Calculations on Ga3AlAs4 (Pmm2) with GFN1-xTB (tight binding) yield a volume per atom of 23.4 A^3/atom.